First-principles data

crystal	method	remark	log10 of the high-pressure-limit rate constant (cm³ molecule⁻¹ s⁻¹) at 100 °C	log10 of the high-pressure-limit rate constant (cm³ molecule⁻¹ s⁻¹) at 200 °C	log10 of the high-pressure-limit rate constant (cm³ molecule⁻¹ s⁻¹) at 300 °C	log10 of the high-pressure-limit rate constant (cm³ molecule⁻¹ s⁻¹) at 400 °C
protolytic cleavage of a ligand from MoCl₅ by HN(CH₃)₂ yielding Mo(N(CH₃)₂)Cl₄ and HCl in the gas phase	transition-state theory with Eckart tunneling on PBE0-D3(BJ)//ωB97X-D3(BJ)	the same calculation in ωB97M-V missed its lab check on rates	-16.9	-16.5	-16.2	-15.9